Simulation summary

1. atomic N on acac-precovered Mo(110) (2.3 acac/nm²), 1.75 nm² cell, acac: acetylacetonate: rev-vdW-DF2 (remark: the layer has a lower arrangement that the search missed) nearest-neighbour N_ads–Mo_surf distance 1.96 Å